Task: estimate the HSE result for ScAgCuSi [F4̄3m] (in the ScAgCuAl lattice).
Answer: density of states within about 0.2 eV of the Fermi level 0.266 states/eV per atom and mean Fermi velocity 8.426 10⁵ m/s

Task: estimate the SCAN result for BaPt₂Zn₄ [I4/mmm].
Answer: density of states within about 0.2 eV of the Fermi level 0.351 states/eV per atom